Computed values

- niobium oxide (NbO) (R-3m): HSE density of electronic states g(E) within roughly 0.2 eV on either side of the Fermi level 0.379 states/eV per atom, average vF 8.754 10⁵ m/s
- lanthanum ruthenium cobalt boride (LaRuCoB₂) (I-4m2): vdW-DF density of electronic states g(E) within roughly 0.2 eV on either side of the Fermi level 0.351 states/eV per atom
- Mo₂SSe₂Te (P3m1): r²SCAN density of electronic states g(E) within roughly 0.2 eV on either side of the Fermi level 0.399 states/eV per atom
- intermetallic SrAl (Cmcm): HSE density of electronic states g(E) within roughly 0.2 eV on either side of the Fermi level 0.607 states/eV per atom, average vF 4.471 10⁵ m/s
- CrNi5 (P-62m): HSE density of electronic states g(E) within roughly 0.2 eV on either side of the Fermi level 0.420 states/eV per atom, spin polarisation in the vicinity of the Fermi level -39.85 %, highest spin moment of any atom 3.427 μB
- HfNbP2 (R3m): r²SCAN density of electronic states g(E) within roughly 0.2 eV on either side of the Fermi level 0.534 states/eV per atom, average vF 4.342 10⁵ m/s, direction-averaged Drude plasma frequency 4.170 eV, Drude ħω_p (ab-plane component) 3.983 eV, free-carrier plasma energy in the c direction 4.520 eV, product of resistivity and electron mean free path, averaged over directions 12.98 10⁻¹⁶ Ω m²
- intermetallic NbW₂Ir₃ (P4/mmm): GGA-PBEsol density of electronic states g(E) within roughly 0.2 eV on either side of the Fermi level 0.614 states/eV per atom, isotropic shear modulus μ (Hill approximation) 176.1 GPa, Hill-averaged Young's modulus 448.9 GPa, single-crystal elastic constant C11 646.7 GPa, single-crystal elastic constant C12 114.2 GPa, single-crystal elastic constant C13 224.6 GPa
- intermetallic CaZr₂Ir₂ (I4/mmm), (001)-plane biaxial strain: -1.5%: LDA density of electronic states g(E) within roughly 0.2 eV on either side of the Fermi level 0.691 states/eV per atom
- SeTeZr (C2/m), +1.6% uniaxial deformation along [100]: BEEF-vdW density of electronic states g(E) within roughly 0.2 eV on either side of the Fermi level 0.145 states/eV per atom
- C₂NTi₃ (P-3m1), fixed Zr₃C₂N cell: HSE12s density of electronic states g(E) within roughly 0.2 eV on either side of the Fermi level 0.223 states/eV per atom
- VPd2Al (Fm-3m): r2SCAN+SOC (remark: not the ground state) density of electronic states g(E) within roughly 0.2 eV on either side of the Fermi level 0.761 states/eV per atom, highest spin moment of any atom 2.019 μB, largest absolute orbital contribution to an atom's magnetic moment 0.006 μB
- CaRhNiSi2 (I-4m2), +2.4% uniaxial strain along [110], other dimensions held: HSE density of electronic states g(E) within roughly 0.2 eV on either side of the Fermi level 0.461 states/eV per atom, strain energy per atom 4.580 meV/atom, σ_uniaxial (tensile > 0) 3.335 GPa
- alpha-SiZr: LAK density of electronic states g(E) within roughly 0.2 eV on either side of the Fermi level 0.225 states/eV per atom
- intermetallic Ti₃Mo₅ (P4mm): HSEsol+SOC (remark: doubtful) density of electronic states g(E) within roughly 0.2 eV on either side of the Fermi level 0.700 states/eV per atom
- titanium germanide (TiGe₂) (P6₂22): GGA-PBEsol density of electronic states g(E) within roughly 0.2 eV on either side of the Fermi level 0.447 states/eV per atom
- Au₂GeHgTe₄ (I-42m), fixed Au₂HgSiTe₄ cell: HSE density of electronic states g(E) within roughly 0.2 eV on either side of the Fermi level 0.028 states/eV per atom